Calculated properties

At the r²SCAN level, Ta at the Σ7 (321)[-111] symmetric tilt grain boundary in fcc Ir (substituting on the most open Ir site, one solute atom per 0.83 nm²) (remark: this method missed its lab check) shows an energy of the segregated solute minus that of the solute on a substitutional site in bulk Ir of -0.09 eV.